Computed values

Al2GaAs3 [P3m1, No. 156], -1% (10-10) biaxial strain by PET-MAD-S 1.6 (machine-learned potential) → mean lattice thermal conductivity at 300 K 45.46 W/(m K), lattice thermal conductivity across the c axis at 300 K 49.75 W/(m K), lattice thermal conductivity along the c axis at 300 K 36.86 W/(m K), mean lattice thermal conductivity at 300 K with a single isotope of each element 46.02 W/(m K)